BiO2 in C2/c by PBEsol+D3(BJ) (remark: doubtful: it includes the strain energy of another functional's geometry) -> formation energy -1.00 eV per atom
ordered Ga0.75Al0.25P0.75Sb0.25 in Pmm2, neutral native P interstitial, 32-atom supercell by HSE06 hybrid DFT -> calculated widest gap near the Fermi level 1.197 eV, calculated gap between filled and empty levels 0.000 eV
CsMnVCl6(11-20) slab in P312, 12.6 Å thin film by DFT (PBEsol) -> magnetic moment 0.78 μB per atom
Y3CoAl3Sn2(10-10) slab in P-62m, 18.6 Å thin film by rMS-RPBEl -> work function 3.39 eV
NaAlSe2 in I-42d, (110) surface, 7.0 Å film by HSE06 hybrid DFT -> surface energy 0.44 J/m²
ZrTiN in Pmmn, C-on-N substitution, on 1 of 8 sublattice sites by HSE06 hybrid DFT -> density of states within about 0.4 eV of the Fermi level 0.500 states/eV per atom
Pb6SSeTe4 in P1, Al substituting for Pb (next to 2 S and 4 Te), 1 in 18 by r2SCAN meta-GGA (remark: doubtful) -> substitution energy 0.24 eV
KNa2P(010) slab in Pmmn, 12.8 Å thin film by r²SCAN+D3(BJ) -> surface energy 0.45 J/m²